Computed values

GFN1-xTB (tight binding) run on Si13C [Imm2, #44] (remark: doubtful: the gap is so narrow that the bands may be crossed or inverted) finished: calculated band gap = 0.06 eV
HSE run on Al5Cu3NiRh [P4mm, #99] finished: calculated band gap = 0.00 eV
HISS run on Cu5AgNi2 [Pmm2, #25], -3% uniaxial strain along [100], other dimensions held finished: calculated band gap = 0.00 eV
GGA-PBEsol run on TlKMg2Cs2Te4 [Cm, #8] finished: calculated band gap = 1.68 eV